DFT results

In₃Al₃P₂Sb₄ in P3m1, at 1.5 GPa; r2SCAN; volume per atom: 28.3 Å³ per atom